First-principles data

formula	symmetry	system	functional	average outward displacement of the defect's nearest neighbors [Å]	greatest distance moved by any host atom [Å]
GaIn₇Te₂Se₆	P3m1	neutral Ga-on-Se antisite defect (Ga_Se) (site 6 of 6), 48-atom cell	r2SCAN+D3(BJ)	0.140	0.183
YZrN2	P4/mmm	neutral Zr-on-Y antisite, 32-atom cell	DFT (r2SCAN)	-0.064	0.070
Ga₃CuIr₄La₂	P4̄m2	neutral Ir monovacancy (V_Ir) (site 1 of 3), 30-atom cell	DFT (r2SCAN)	-0.122	0.151
CoIrSc₂	Fm3̄m	neutral Co-on-Ir antisite defect (Co_Ir), 32-atom cell	DFT (r2SCAN)	-0.021	0.021
Sc2CdSnO6	R3	neutral Cd vacancy, 40-atom cell	DFT (r2SCAN)	0.112	0.210
KGeH3	Pmn21	neutral Ge vacancy, 40-atom cell	DFT (PBEsol)	-0.650	2.110
MgZn3W4O16	P2	neutral Zn-on-W antisite (site 1 of 3), 24-atom cell	DFT (r2SCAN)	0.078	0.117
dhcp Al	P6₃/mmc	neutral vacancy (V_Al) (site 1 of 2), 36-atom cell	DFT (r2SCAN)	-0.029	0.038